Calculated properties

Mo$_{2}$WSe$_{2}$S$_{4}$ (space group No. 156); r2SCAN and r2SCAN+rVV10 (remark: signs depend on the cell's orientation); lattice-mediated part of the Pockels coefficient r$_{22}$ 0.01 pm/V; lattice-mediated part of the Pockels coefficient r$_{33}$ 0.01 pm/V; lattice-mediated part of the Pockels coefficient r$_{51}$ 0.00 pm/V; lattice-mediated part of the Pockels coefficient r$_{13}$ 0.00 pm/V
SnIrV (space group No. 216); r2SCAN (remark: signs depend on the cell's orientation); lattice-mediated part of the Pockels coefficient r$_{41}$ -0.76 pm/V